Relaxed structures from a DFT study of a recoiling C atom in SiC (P63mc); 4H polytype, on one of the polytype's inequivalent sites, bonded to 4 Si, 192-atom cell at 0 K, 26° from pointing at a bonded neighbour, on a line that passes 0.8 Å from the C atom 3.0 Å ahead

They can include metastable forms, forms that only their symmetry keeps from distorting, and reference structures, such as a clean host or a free molecule. Many lattices were held, and may come from another functional. Learned potentials proposed many of the starting structures, and made any amorphous part.

A supercell after a recoil (96 C and 96 Si atoms), relaxed in r2SCAN:
192
Lattice="-9.2314 0 10.075 9.2314 0 10.075 9.2314 10.6595 0" pbc="T T T"
C -0.083 0.114 1.91
C 1.525 2.72 1.934
C 3.177 5.348 1.948
C 6.248 5.496 1.925
C 7.741 8.115 1.913
Si -0.048 1.878 2.546
Si 6.211 7.237 2.547
Si 7.676 9.874 2.536
Si 1.606 4.494 2.572
Si 2.639 1.422 2.685
Si 4.786 4.548 2.651
Si 10.667 10.001 2.675
C 0.021 1.865 4.447
C 3.109 7.206 4.442
C 6.199 7.213 4.442
C 9.282 7.205 4.444
C 4.645 9.866 4.423
C 7.729 9.861 4.422
C 3.082 1.844 4.467
C 1.583 4.533 4.462
C 4.651 4.583 4.531
C 7.745 4.566 4.454
C 10.769 9.838 4.542
Si -3.031 0.085 5.022
Si 0.013 0.088 5.097
Si 3.107 0.069 5.103
Si -1.51 2.762 5.062
Si 1.556 2.758 5.089
Si 4.617 2.783 5.102
Si 3.107 5.445 5.097
Si 6.206 5.449 5.099
Si 9.287 5.435 5.078
Si 4.651 8.09 5.051
Si 7.744 8.089 5.056
Si 10.805 8.071 5.106
C -6.126 0.081 6.894
C -2.998 0.063 6.883
C 6.194 0.109 6.936
C -1.492 2.76 6.947
C 4.654 8.08 6.933
C 7.763 8.07 6.934
C 0.044 0.088 6.969
C 3.129 0.08 6.978
C 1.574 2.76 6.969
C 4.638 2.765 6.98
C 7.746 2.773 6.976
C 0.046 5.432 6.96
C 3.11 5.434 6.978
C 6.21 5.431 6.977
C 9.296 5.415 6.967
C 1.582 8.098 6.951
C 10.828 8.062 6.987
Si -4.551 0.945 7.425
Si 6.215 8.939 7.526
Si -1.488 0.982 7.564
Si 1.585 0.979 7.591
Si 4.659 0.985 7.595
Si 7.735 0.989 7.582
Si -3.023 3.643 7.572
Si 9.294 3.642 7.606
Si 0.04 3.652 7.594
Si 3.107 3.657 7.605
Si 6.196 3.651 7.595
Si 1.58 6.329 7.599
Si 4.661 6.311 7.589
Si 7.759 6.302 7.596
Si 10.838 6.285 7.615
Si 3.128 8.981 7.568
Si 9.287 8.963 7.591
Si 12.361 8.963 7.603
C -4.493 0.876 9.215
C 6.233 8.889 9.391
C -7.615 0.949 9.499
C -1.471 0.976 9.454
C 1.593 0.985 9.479
C 4.661 0.986 9.484
C 7.738 0.983 9.477
C -3.001 3.637 9.475
C 6.201 3.647 9.484
C 9.309 3.622 9.497
C 0.049 3.657 9.489
C 3.116 3.658 9.494
C -1.488 6.316 9.479
C 1.591 6.347 9.495
C 4.667 6.303 9.48
C 7.771 6.285 9.489
C 10.858 6.26 9.509
C 13.908 6.296 9.491
C 0.047 8.982 9.477
C 3.148 8.991 9.481
C 9.298 8.958 9.483
C 12.364 8.966 9.49
C 15.432 8.979 9.477
Si 6.24 10.653 9.935
Si -5.982 0.135 10.009
Si -4.398 2.527 10.021
Si 0.06 0.091 10.092
Si 3.124 0.092 10.103
Si 6.194 0.097 10.104
Si 9.272 0.09 10.109
Si 10.844 2.716 10.133
Si -1.484 2.758 10.118
Si 1.581 2.767 10.11
Si 4.655 2.767 10.105
Si 7.74 2.758 10.102
Si -3.018 5.421 10.116
Si 0.058 5.446 10.106
Si 3.121 5.439 10.111
Si 6.212 5.423 10.103
Si 9.306 5.396 10.122
Si 12.41 5.354 10.138
Si -1.491 8.095 10.102
Si 1.6 8.136 10.117
Si 4.679 8.077 10.081
Si 7.759 8.064 10.089
Si 10.837 8.059 10.108
Si 13.899 8.079 10.108
C -3.979 1.331 11.689
C -3.033 0.012 11.772
C -5.327 0.631 11.763
C 0.058 0.126 11.978
C 3.102 0.104 11.986
C 6.149 0.102 11.986
C -1.509 2.85 12.012
C 1.56 2.783 11.997
C 4.633 2.78 11.989
C 7.686 2.781 11.987
C 6.203 5.442 11.989
C 9.296 5.414 12.007
C 0.089 5.493 11.993
C 3.117 5.455 11.998
C 4.647 8.076 11.977
C 7.731 8.121 11.981
C 10.823 8.07 11.99
C 13.886 8.088 11.993
C 1.616 8.209 12.012
Si 0.015 1.903 12.636
Si 3.097 1.885 12.615
Si 6.162 1.882 12.612
Si 7.733 4.549 12.624
Si -1.441 4.627 12.626
Si 1.594 4.561 12.629
Si 4.656 4.562 12.618
Si 3.114 7.235 12.636
Si 6.202 7.216 12.616
Si 9.273 7.206 12.62
Si 12.365 7.169 12.628
Si 0.069 7.27 12.628
Si 4.742 9.829 12.584
Si 7.736 9.943 12.57
Si 10.806 9.865 12.609
Si 13.86 9.869 12.61
Si -3.203 2.471 12.782
C 0.035 1.892 14.531
C 3.112 1.878 14.506
C 6.188 1.874 14.5
C 1.589 4.545 14.527
C 7.735 4.54 14.518
C 4.662 4.55 14.507
C 3.12 7.21 14.534
C 6.198 7.21 14.512
C 9.267 7.21 14.515
C 4.655 9.875 14.487
C 7.716 9.902 14.481
C 10.79 9.869 14.496
C -3.05 1.95 14.568
Si -3.046 0.136 15.108
Si 0.031 0.108 15.13
Si 3.098 0.09 15.102
Si 4.655 2.772 15.112
Si 6.2 5.431 15.139
Si 9.272 5.43 15.144
Si 4.664 8.095 15.142
Si 7.73 8.113 15.124
Si 10.804 8.098 15.134
Si -1.489 2.793 15.173
Si 1.587 2.767 15.15
Si 3.129 5.424 15.156
C 0.041 0.1 17.024
C 1.601 2.753 17.049
C 4.677 2.756 16.986
C 6.206 5.425 17.029
C 4.667 8.086 17.032
C 7.737 8.101 17.019
C 3.142 5.398 17.056
Si 1.592 0.97 17.656
Si 3.16 3.607 17.69
Si 4.672 6.305 17.671
Si 7.74 6.321 17.658
Si 6.201 8.987 17.653
Si 9.276 8.985 17.657
C 3.218 3.539 19.639
